Formula, Symmetry, Functional, Result
Ba2Y3Te4F2, P-3m1, r2SCAN+rVV10, bulk modulus 58 GPa
manganotapiolite (MnTa2O6), -, r2SCAN+U, bulk modulus 196 GPa
NdVO4, P21/c, r2SCAN, bulk modulus 113 GPa
Cu2SiP2, I-42d, HSE06, density 4.54 g/cm³; energy above competing phases 8 meV/atom